Computed values

Crystal, Space group, System, Method, Remark, Result
(O2)_i in amorphous In–Ga–Zn–O (In:Ga:Zn = 1:4:1), -, "at a void-edge site hosting molecular O2 (S = 1) at q = 0, neither O coordinated to a metal, EF = EC, O2 gas reference", DD-PBE0, "a learned potential made the glass; not checked against measurements, and a related check on crystals missed; without dispersion; one site in one model", formation energy (charge 0) 0.53 eV; formation energy (charge -1) -0.07 eV; formation energy (charge -2) -1.07 eV
"N-covered Mo(100) at a coverage of 10.1 N atoms/nm², starting from the clean surface", -, "removal of one surface atom as Mo(g), A = 0.79 nm² per surface cell", rev-vdW-DF2//r2SCAN+rVV10, "not checked against measurements; a rebuilt layer, which a real surface needn't reach; an upper bound; r2SCAN+rVV10's magnetism here may be an artefact", "removal energy (at the easiest site found, with any ligands taken from the surface) 7.71 eV"
non-crystalline Al2O3 with 7.2 surface OH groups per square nanometer, -, "reaction O-H* + MoO2Cl2 → O-MoO2Cl* + HCl at a full inhibitor layer of aniline (bound by aniline + OH* → C6H6N* + H2O; 4.5 per nm²), lateral cell area 1.11 nm², under 10 Pa of gas", transition-state theory on r2SCAN+rVV10, not checked against measurements; an unconfirmed saddle; one patch of a glass that a learned potential made; the slab has a lower form; with estimated vibrations, log10 of the prefactor of the reaction from the adsorbed state in s⁻¹ (400 °C) 12.4; log10 of the rate constant of the reaction from the adsorbed state in s⁻¹ (400 °C) -1.3
bare (0001) face of ruthenium, -, "reaction HfCl4 → HfCl3* + Cl* at a full inhibitor layer of ethanol (bound by EtOH → C2H5O* + ½ H2; 5.7 per nm²), less one molecule per cell,, lateral cell area 1.57 nm², under 10 Pa of gas", transition-state theory on optB88-vdW//r2SCAN+rVV10, "not checked against measurements; a higher saddle may lie on the way; an unconfirmed saddle; the inhibitors move aside, over an unknown barrier; with estimated vibrations", "log10 of the net rate per site in s⁻¹, ignoring competing reactions (150 °C) 4.1; log10 of the net rate per site in s⁻¹, ignoring competing reactions (250 °C) 4.0; log10 of the net rate per site in s⁻¹, ignoring competing reactions (350 °C) 3.7"
ZnInGaO4, R3m, "W on In's site, ordered model, charge +3, no free-carrier scattering, 1e20 defects/cm³", PBEsol (partly with r2SCAN force constants) + T-matrix and Boltzmann transport, "the same calculation in r2SCAN missed its lab check on dopants that give free carriers; the defect's scattering is probably a little low; the change in the bonds probably reaches beyond the atoms calculated; the real, disordered material conducts heat much less well", lattice thermal conductivity at 300 K (perpendicular to c) 16.0 W/(m K); lattice thermal conductivity at 300 K (along c) 12.9 W/(m K)
beta-Ga2O3, -, "Zn_i, most stable configuration on the diffusion path", DFT-PBEsol, a rival form or path lies close; not checked against measurements, "lowest principal value of the elastic dipole (positive if it expands the crystal) (charge +2, Fermi level at the valence band top) 9.1 eV; middle principal value of the elastic dipole (positive if it expands the crystal) (charge +2, Fermi level at the valence band top) 16.4 eV; highest principal value of the elastic dipole (positive if it expands the crystal) (charge +2, Fermi level at the valence band top) 20.8 eV"
Ir, Fm-3m, "in tension along [211], other stresses relaxed", DFT-r2SCAN, past the first instability in r2SCAN, distance between the Ir-Ir neighbours that the load stretches most (at 7.5% tensile strain) 2.863 Å; distance between the Ir-Ir neighbours that the load stretches most (at 10% tensile strain) 2.913 Å; distance between the Ir-Ir neighbours that the load stretches most (at 12.5% tensile strain) 2.962 Å; distance between the Ir-Ir neighbours that the load stretches most (at 15% tensile strain) 3.012 Å; distance between the Ir-Ir neighbours that the load stretches most (at 17.5% tensile strain) 3.063 Å
amorphous In-Ga-Zn-O (In:Ga:Zn = 2:1:2), -, "In atom (bonded to 6 O at 2.11 to 2.23 Å), quenched structure 2, no defects", r2SCAN with semicore states, "such values missed their lab check, which had only other elements; a learned potential made the glass", quadrupole coupling C_Q of ¹¹⁵In 134 MHz
4H-SiC, -, "P_Si-V_Si, 4H polytype, charge -1, spin 1, on the hexagonal site of Si and the quasi-cubic site of Si, about Cs symmetry, nucleus: P with 4 C at 1.69 to 1.86 Å, part of the defect, 3.73 Å from the atom with the most spin", r2SCAN on HSE06 geometries, -, net spin on the atom (in its Voronoi cell) -0.001 electrons
neutral Br atom interacting with a neutral Hg atom in vacuum, -, "lowest-energy state found, classical scattering from the repulsive branch, as a function of c.m. collision energy", scalar-relativistic PBE0, not checked against measurements, momentum-transfer cross section (at 100 eV) 5.10 Å²; momentum-transfer cross section (at 300 eV) 3.31 Å²; momentum-transfer cross section (at 1000 eV) 1.90 Å²; momentum-transfer cross section (at 3000 eV) 1.04 Å²
the 180° domain wall on (010) in polar orthorhombic (Pca21) Zr0.911Si0.089O2, -, "with the tetragonal pattern reversed and the polar layers in register, which is locally Pbca, one random arrangement of 168 sites", PBEsol on r2SCAN+rVV10 geometries, not checked against measurements; a lower form on the path isn't counted, wall energy 43 mJ/m²
non-crystalline HfO2 with 6.7 F atoms per square nanometre, -, "reaction Hf(NH3)* + 4 F* → Hf vacancy + HfF4(NH3)(g) at a top Hf atom (originally bonded to 5 F and 1 O), A = 1.19 nm² per surface cell", HSE06-D3(BJ)//r2SCAN+rVV10, "not checked against measurements; a state may be metastable; one patch of a glass that a learned potential made; the surface is metastable, as it has a lower form", desorption energy of the etch product 4.35 eV
amorphous In-Ga-Zn-O (In:Ga:Zn = 3:1:2), -, "O atom (bonded to 2 In and 1 Ga; 2.73 Å from the defect) at interstitial H (charge -1; as H on metal; nearest metals Zn at 1.7 Å, Ga at 1.8 Å, In at 2.6 Å, Ga at 3.2 Å and Zn at 3.2 Å)", DFT-r2SCAN, such values missed their lab check; a learned potential made the glass; usually not the lowest form at this charge, quadrupole coupling C_Q of ¹⁷O 3.29 MHz; field-gradient asymmetry η 0.49
hexagonal La2O3, P-3m1, "N on O's site next to a vacancy of La, charge +1, spin 1/2, on the O site with 4 La at a mean 2.39 Å, about C1 symmetry, nucleus: La with 6 O at 2.34 to 2.56 Å and 1 N at 3.26 Å, 3.26 Å from the atom with the most spin", PBEsol on HSE06 geometries, the isotropic part lacks core polarization, isotropic ¹³⁹La hyperfine coupling a -2.12 MHz; axial ¹³⁹La hyperfine coupling b (A∥ = a + 2b) 1.22 MHz
InAs (F-43m) with C on 3.12% of the As sites (5.6×10²⁰ cm⁻³), -, "periodic array of neutral dopants, at the undoped r2SCAN+rVV10 lattice", DFT-r2SCAN, not checked against measurements, mean linear lattice strain if the cell were freed -0.546 %; linear lattice strain per dopant density -9.82 Å³; calculated change in the band gap from the dopants' lattice strain alone 0.090 eV
reaction CH3C(O)OOH + Si(OH)3(SiH3) → CH3COOH + Si(OH)3(OSiH3) in aqueous solution, -, "undissociated species, c = 1 mol/L, pure H2O as implicit solvent only", PBE0-D3(BJ)/SMD//B3LYP-D4, checked against only a few measurements, Gibbs energy of reaction at 25 °C -522.1 kJ/mol
amorphous SiO2 with 4.1 OH per nm², -, "MoCl5 adsorbed on a full inhibitor layer of 2,2,6,6-tetramethyl-3,5-heptanedione (enol) (bound by Hthd + OH* → C11H19O2* + H2O; 1.4 per nm²), 1.45 nm² cell", transition-state theory on rev-vdW-DF2//r2SCAN+rVV10, not checked against measurements; one patch of a glass that a learned potential made; the reference layer relaxed to a lower form; the slab has a lower form; with estimated vibrations, log10 of the rate constant of molecular desorption in s⁻¹ (250 °C) 12.3
hydrolysis of SiF3–OSiH3 (a cluster mimicking SiO2) at the Si–O bond promoted by NH3(aq), -, "extra explicit waters: 3, etchant: 1 M, mechanism: associative", r2SCAN-D4/SMD//B3LYP-D4, this method missed its lab check, "Gibbs energy barrier at 25 °C (largest rise from the reactants or any minimum reached first) 45.1 kJ/mol; log10 of the Eyring rate per bond in s⁻¹ (25 °C, 1 mol/L of etchant) 4.9"
baddeleyite (ZrO2), -, "V_O, charge -1, spin 1/2, on the O site with 4 Zr at a mean 2.21 Å, about C1 symmetry, nucleus: Zr with 6 O at 2.11 to 2.22 Å, 3.31 Å from the atom with the most spin", r2SCAN on HSE06 geometries, not checked against measurements, quadrupole coupling eQVzz/h of ⁹¹Zr -39.9 MHz
TaN(001)/a-Al2O3/TaN(001) (+4.8 O/nm²), -, added Al atom (bonded to 1 O at 1.76 Å and 3 N at 1.83 to 2.00 Å; 0.3 Å outside the electrode's outer plane) at Al on Ta's site (0.3 Å outside the electrode's outer plane) in a stack, r2SCAN ΔSCF, "atoms' shifts narrowly missed their lab check; one small model of the interface; the stack has a lower, rebuilt form; the oxide's binding energies are probably too high", "core-level Al 2p binding energy (from the Fermi level, calibrated to one measured line) 74.37 eV"
BN, F-43m, "interstitial N, charge 0, spin 1/2, about D2 symmetry, nucleus: B with 4 N at 1.53 to 1.57 Å, 3.58 Å from the atom with the most spin, mean of 4 alike", DFT-HSE06, in a test radical the isotropic part was over 25% off the all-electron value, principal ¹¹B hyperfine value (smallest in size) 5.44 MHz; principal ¹¹B hyperfine value (middle in size) 5.47 MHz; principal ¹¹B hyperfine value (largest in size) 8.84 MHz; core-polarization part of the isotropic ¹¹B hyperfine coupling -0.69 MHz
Al substituting for Co at the coincidence interface of Si-terminated CoSi2(111) with N-terminated WC-type TaN(0001), -, "interfacial solute density of one atom per 0.86 nm², 7:12 surface cells in coincidence at 10.9°, TaN side strained by -2.2% and -2.2%", DFT-PBEsol, "the same calculation in r2SCAN missed its lab check; an idealized interface, with no sites tried inside the TaN; a lower structure may exist; the clean interface may be only metastable; the conductor would break within itself first; the fracture surfaces are metastable", Rice-Wang change in the work of separation per solute atom (negative if embrittling) (solute on the TaN fracture surface) -0.83 eV
"BF3 on bare, buckled-dimer Si0.5Ge0.5(100) with p(2×2) periodicity", -, "coverage 0.82 × 10¹⁴ cm⁻², molecular state", r2SCAN+rVV10, "one random arrangement of the alloy; at best metastable, as a reacted form is lower in r2SCAN+rVV10", shortest nonbonded distance from adsorbate B to surface Ge 3.17 Å; largest change in B-F bond length on adsorption 0.010 Å
the aqueous equilibrium [Ga(H2O)6]³⁺ ⇌ [Ga(OH)(H2O)5]²⁺ + H⁺, -, -, r2SCAN-D4/SMD//B3LYP-D4 with no outer waters and a literature proton hydration energy, the same calculation in ωB97M-V/SMD missed its lab check; the method's mean absolute error on like measurements is 4.0 log units, pKa at 25 °C -3.3